Calculated properties

Crystal & Space group & System & Theory & Remark & Result \\
\hline
MgO$_2$Zn & No. 166 & - & LDA & doubtful: it includes the strain energy of another functional's geometry & E$_f$ -2.32 eV atom⁻¹ \\
Bi$_2$Te$_3$ & No. 166 & two-dimensional (2D) nanosheet, number of layers: 1 & PBE+D3(BJ) & - & mean nearest-neighbour (NN) spacing 3.094 Å; separation of the outermost nuclei along the surface normal 7.580 Å; cell parameter a 4.351 Å \\
WC-type MoP & - & (11$\bar{2}$0) facet, film thickness 4.8 Å & PBEsol & - & work function φ 4.81 eV \\
CuPt-ordered GaAlAs2 & R3m & (11-20) surface, 4.0 Å film & HSE06@PBE & - & VBM depth below vacuum 5.82 eV \\